Simulation summary

With DFT-PBEsol, we obtain for ordered W0.75Mo0.25C (Imm2, #44) a mean atomic volume of 10.3 Å³/atom.
Calculations on OsO2Br2 (Fmmm, #69) with rev-vdW-DF2 (remark: doubtful: it relaxed to a cell whose proportions differ from the given one's by over 8%) yield a mean atomic volume of 20.9 Å³/atom.
With DFT-PBEsol, we obtain for PbSiGe16C2 (Pm, #6) a mean atomic volume of 21.4 Å³/atom.
With mBEEF, we obtain for Sr2SiO4 (Fddd) a mean atomic volume of 15.4 Å³/atom.
Calculations on Ga3IrLa (Fmm2, #42) with DFT-r2SCAN yield a mean atomic volume of 19.9 Å³/atom.
With DFT-r2SCAN, we obtain for InTi3O (Cmcm, #63) a mean atomic volume of 14.9 Å³/atom.
With SevenNet-l3i5 (machine-learned potential), we obtain for Au2Ni4Mn2N (I4/mmm, #139) (remark: not the ground state) a mean atomic volume of 12.6 Å³/atom.
Calculations on Ba2MoO4 (I4/mmm) with DFT-PBEsol yield a mean atomic volume of 15.1 Å³/atom.
With PET-OMat-S (machine-learned potential), we obtain for NiCu3ScLa (P3m1, #156) a mean atomic volume of 17.9 Å³/atom.
With PET-MAD-S 1.6 (machine-learned potential), we obtain for LuYCl2F4 (I4/mmm, #139) a mean atomic volume of 24.1 Å³/atom.
With DFT-PBEsol, we obtain for GaAl3Ni8Ti2Sc2 (Cm, #8) a mean atomic volume of 13.5 Å³/atom.
Calculations on GaZn2Ca3 (P-3m1, #164) with DFT-r2SCAN yield a mean atomic volume of 24.4 Å³/atom.